compound	space group	system	functional	remark	result	measured
calcium ruthenium cobalt oxide CaRuCoO6	#162	lattice fixed to that of SrRuCoO6	BEEF-vdW	-	density of states within about 0.4 eV of the Fermi level 0.596 states/eV per atom; spin polarisation near the Fermi level -37.49 %; largest spin moment on one atom 1.053 μB	-
titanium sesquioxide	#206	-	DFT-PBEsol	-	density of states within about 0.4 eV of the Fermi level 0.724 states/eV per atom; spin polarisation near the Fermi level 44.67 %; shear modulus (Hill average) 62.59 GPa; Young's modulus (Hill average) 170.5 GPa; elastic constant C11 284.8 GPa; elastic constant C12 166.9 GPa	Ti2O3 (R-3c): shear modulus = 94.5 GPa
Ca2CrP3	P-1	-3% biaxial strain in the (001) plane, other dimensions held	r2SCAN+rVV10	-	density of states within about 0.4 eV of the Fermi level 0.393 states/eV per atom; energy relative to the unstrained cell 14.66 meV/atom; mean in-plane stress, positive in tension -4.095 GPa	-
intermetallic Sr3Ir7Cu2	#166	P = 2.5 GPa	DFT-r2SCAN	doubtful	density of states within about 0.4 eV of the Fermi level 0.886 states/eV per atom	-